First-principles data

According to hybrid DFT (HSE06), Cs4Cu4TeSe3 [Cm, no. 8] has a mean distance from Se to its 2 nearest neighbours of 2.282 Å and a mean distance from Te to its 2 nearest neighbours of 2.452 Å.